Computed values

| crystal | space group | system | theory | remark | change in rigid work of separation per Ti atom relative to the pure crystal [eV] | theoretical cohesive strength for rigid-block separation [GPa] | relative change in peak traction with respect to the pure crystal [%] |
|---|---|---|---|---|---|---|---|
| aluminum | Fm-3m, cubic | decohesion at a (111) layer of titanium atoms substituting for aluminum, 1 Ti per 4 primitive in-plane unit cells (planar density 3.63 × 10¹⁴ cm⁻²), electrically neutral cell, fracture plane between layers initially 2.30 Å apart | r2SCAN | not checked against measurements | 0.41 | 15.2 | 11.3 |